DFT results

| Formula | Symmetry | Case | Theory | Calculated band gap [eV] | experimental value |
|---|---|---|---|---|---|
| Ta2O5 | No. 65 | (001) plane strained biaxially by +1% | mBJ | 3.54 | unstrained Ta2O5 (phase not stated): band gap = 3.9 eV |
| ScAlO3 | No. 146 | - | HSEsol | 6.26 | - |